Calculated properties

Mg2 N3 Ta1 (C2/c); DFT (PBEsol); directionally averaged hole effective mass (harmonic mean): 0.594 mₑ; Hill shear modulus: 73.09 GPa; Young's modulus (Voigt–Reuss–Hill average): 189.2 GPa; Poisson's ratio (Hill): 0.295; longitudinal wave speed cL in a polycrystal: 6.384 km s⁻¹
Cd1 Cs1 Na1 S2 (P3m1); HLE17 (remark: doubtful); directionally averaged hole effective mass (harmonic mean): 1.567 mₑ
As2 Cs1 Rb1 Sr2 (P4mm); vdW-DF3-opt1; directionally averaged hole effective mass (harmonic mean): 0.718 mₑ
Li1 Na2 Rb1 S2 (P4mm); MS2; directionally averaged hole effective mass (harmonic mean): 1.015 mₑ
CdMg3S3Se (R3m); r2SCAN meta-GGA; directionally averaged hole effective mass (harmonic mean): 0.582 mₑ
I1 Sb1 Sr2 (R-3m); r2SCAN meta-GGA; directionally averaged hole effective mass (harmonic mean): 0.578 mₑ; Hill shear modulus: 14.58 GPa; Young's modulus (Voigt–Reuss–Hill average): 36.38 GPa; stiffness matrix element C11: 48.67 GPa; stiffness matrix element C12: 15.16 GPa
As1 Cd2 Ge2 P3 (C2); DFT (PBEsol); directionally averaged hole effective mass (harmonic mean): 0.104 mₑ; Hill shear modulus: 34.88 GPa; Young's modulus (Voigt–Reuss–Hill average): 89.77 GPa; Poisson's ratio (Hill): 0.287; longitudinal wave speed cL in a polycrystal: 4.879 km s⁻¹; transverse elastic wave velocity in the polycrystal: 2.668 km s⁻¹
Mg1 Pb3 S4 (R-3m); BEEF-vdW; directionally averaged hole effective mass (harmonic mean): 0.231 mₑ
Pb3 S1 Se1 Te1 (C2/m); vdW-DF-cx (remark: doubtful); directionally averaged hole effective mass (harmonic mean): 0.130 mₑ
RbCdInF6 (P312); DFT (PBEsol) (remark: doubtful: two programs disagree under PBEsol); directionally averaged hole effective mass (harmonic mean): 7.035 mₑ
Ge1 K4 Se2 Sn1 Te2 (Pm); HISS; directionally averaged hole effective mass (harmonic mean): 0.418 mₑ; excess enthalpy over a mechanical mixture of P21/m K2SnSeTe and P21/m K2GeSeTe: -0.905 meV atom⁻¹
YAl2GaN4 (Pmm2); DFT (PBEsol); directionally averaged hole effective mass (harmonic mean): 1.593 mₑ; Hill shear modulus: 61.53 GPa; Young's modulus (Voigt–Reuss–Hill average): 164.1 GPa; Poisson's ratio (Hill): 0.334; longitudinal wave speed cL in a polycrystal: 7.367 km s⁻¹